| formula | space group | theory | theoretical bandgap [eV] |
|---|---|---|---|
| Li2TiF6 (lithium hexafluorotitanate) | P-31m | WC | 4.73 |
| YRh4P3 | P4/mmm | hybrid DFT (HSE06) | 0.00 |
| TiNi2Cu | P4/mmm | hybrid DFT (HSE06) | 0.00 |
| CdBePH | P3m1 | TASK | 0.00 |